Computed values

Compound  System  Theory  Result
third intermediate in the aqueous cleavage of the Nb-O bond of NbO(OH)2-ONbO(OH)2 (a cluster model of Nb2O5) by HF2⁻  3 further explicit waters, etchant at 1 mol/L, a path on which the metal first binds the new group; at this point: with the bond whole and a new group other than water on the metal  ωB97M-V/SMD//B3LYP-D4  Nb-O Wiberg bond order (bond to the leaving group) 0.47; intrinsic atomic orbital charge on the central Nb 1.88 e; intrinsic atomic orbital charge on the leaving O -0.83 e
the second transition state in the aqueous cleavage of the Nb-O bond of NbO(OH)2-ONbO(OH)2 (a cluster model of Nb2O5) by HF2⁻  3 further explicit waters, etchant at 1 mol/L, a path on which the metal first binds the new group; at this point: Nb-F forms  ωB97M-V/SMD//B3LYP-D4  Nb-O Wiberg bond order (bond to the leaving group) 0.83; intrinsic atomic orbital charge on the central Nb 1.86 e; intrinsic atomic orbital charge on the leaving O -0.83 e; Nb-F Wiberg bond order (forming bond) 0.05